First-principles data

| crystal | symmetry | system | theory | result |
|---|---|---|---|---|
| PtAg3 | Pm-3m | +1% biaxial strain in the (111) plane | EAM (force field) | average volume per atom 16.1 Å^3/atom |
| MoTa5Si2 | P-4m2, no. 115 | - | PBEsol | c33 432.0 GPa; c44 92.05 GPa; Poisson's ratio from the Hill-averaged bulk and shear moduli 0.288; longitudinal wave velocity of the polycrystalline aggregate 5.162 km/s; polycrystalline transverse sound velocity 2.814 km/s; θD from elastic constants 371.3 K |